Calculated properties

Crystal	Space group	System	Method	Average electron effective mass [m_0]
SnMgGe2N4	Cm	-	r²SCAN	0.61
trigonal Cd₂SSe₂TeZn₂	P3m1, #156	SL with (m, n) = (2, 2)	GGA-PBEsol	0.08
trigonal MoS₂Te₂W	P3m1, #156	-	PBE+D3(BJ)	0.50
monoclinic GeMgN₄SiSn	Pm, #6	SL with (m, n) = (2, 2)	r²SCAN	0.59